Computed values

Calculations on the reaction O-H* + SiH3Cl → O-SiH3* + HCl on amorphous SiO2 with 4.1 OH per nm² (1.45 nm² cell) with optB88-vdW//r2SCAN+rVV10 (remark: r2SCAN+rVV10 missed its lab check on barriers; one patch of a glass that a learned potential made; the adsorbed and transition states count from slightly different forms of the surface; the reference surface relaxed to a lower form; the slab has a lower form) yield an activation barrier (from the adsorbed state) of 1.08 eV.